First-principles data

formula; symmetry; functional; remark; result
W3MoCu2Ru10; P4/mmm; DFT-PBEsol; -; mean atomic volume 13.7 Å3/atom
tetragonal ordered MgS0.5Se0.5; P4/mmm; PET-MAD-S 1.6 (machine-learned potential); -; mean atomic volume 19.1 Å3/atom
tetragonal Cd4Cu3; I4/mmm; DFT-PBEsol; -; computed band-gap energy 0.00 eV
tetragonal HfPd9Sn2; P4/mmm; PET-MAD-S 1.6 (machine-learned potential); -; mean atomic volume 16.0 Å3/atom
tetragonal PtCu3; P4/nmm; DFT (LDA); -; near-Fermi-level density of states (DOS, window half-width ≈ 0.2 eV) 0.508 states/eV per atom
trigonal AlBN2; P3m1; DFT (r2SCAN); -; "orientationally averaged effective hole mass (harmonic average) 0.788 m_e; Hill-averaged shear modulus GH 146.7 GPa; Young's modulus (Voigt–Reuss–Hill average) 370.7 GPa; elastic stiffness constant C11 444.6 GPa; elastic stiffness constant C12 176.6 GPa"
monoclinic Co2Nb3Ge4; C2/m; hybrid DFT (HSE06); doubtful; mean atomic volume 15.0 Å3/atom
tetragonal VSiSe; P4/nmm; DFT (LDA); -; near-Fermi-level density of states (DOS, window half-width ≈ 0.2 eV) 0.596 states/eV per atom
cubic InTlH6; Fm-3m; DFT (r2SCAN); -; incompressibility 46 GPa
tetragonal Sr2CuPd3P4; P-4m2; hybrid DFT (HSE06); doubtful: it includes the strain energy of another functional's geometry; formation energy per atom -0.79 eV per atom
LiScBi2O6; R3; DFT (r2SCAN); -; orientationally averaged effective hole mass (harmonic average) 1.599 m_e
tetragonal ordered PbSe0.8Te0.2; I4/m; DFT-PBEsol; -; effective mass of electrons 0.12 m_e